Formula & Space group & Case & Method & Remark & Volume per atom [Å3/atom] \\
\hline
Sc3FeRh2 & P4/mmm & - & HSE03 & doubtful & 17 \\
chalcopyrite MgSiN2 & I-42d & - & PBEsol & - & 11 \\
Mg2ZnN2 & I4/mmm, tetragonal & ε_biax = -2.4% in the (100) plane & LDA & - & 11 \\
Si3GeSn2 & P3m1, trigonal & ε_biax = -1.5% in the (0001) plane & HSE06 & - & 25 \\